formula; space group; case; theory; remark; result
rutile O2Ti; P42/mnm; Co_Ti, charge -2, spin 3/2, about D2h symmetry, nucleus: Co with 6 O at 2.05 to 2.08 Å, part of the defect and with the most spin; hybrid DFT (HSE06); "transition-metal guests' couplings missed their lab check; the orbital term is left out, and may be large"; "principal ⁵⁹Co hyperfine value (smallest in size) -132 MHz; principal ⁵⁹Co hyperfine value (middle in size) -158 MHz; principal ⁵⁹Co hyperfine value (largest in size) -218 MHz; core-polarization part of the isotropic ⁵⁹Co hyperfine coupling -234 MHz"
baddeleyite-type HfO2; -; Ti_Hf-Ca_Hf pair, charge -2, atom: O with 1 Ti at 1.78 Å, 1 Hf at 2.13 Å and 1 Ca at 2.28 Å, 1.8 Å from the defect; PBEsol ΔSCF on r2SCAN geometries; such values missed their lab check; "core-level O 1s binding-energy shift (relative to the same site in the perfect crystal) -0.52 eV; core-level O 1s binding-energy shift (relative to the mean over O's sites in the perfect crystal) -0.76 eV"
HfO4Zr; Pc; W_Hf-Sc_Hf pair, polar orthorhombic phase, Hf and Zr in alternate (001) planes, charge 0, spin 1/2, about C1 symmetry, nucleus: Zr with 7 O at 2.03 to 2.27 Å, 3.41 Å from the atom with the most spin; r2SCAN on HSE06 geometries; not checked against measurements; quadrupole coupling eQVzz/h of ⁹¹Zr -24.8 MHz
clean TiN(100) surface; -; one impact of a neutral 50 eV Ar atom, normal incidence (polar angle 0°), impact parameter 0.1 Å to the highest atom (N), 0.10 Å to top N and 0.10 Å to Ti 2.2 Å below the top, slab temperature 0 K, depths below the host's topmost atom, negative above; r2SCAN molecular dynamics; one trajectory, not a mean; "gain in potential energy (at 26.3 fs) 33.34 eV; gain in potential energy (at 48.5 fs) 32.25 eV; gain in potential energy (at 112.3 fs) 23.74 eV; gain in potential energy (at 143.1 fs) 21.00 eV; gain in potential energy (at 167.1 fs) 16.43 eV; gain in potential energy (at 191.2 fs) 19.51 eV"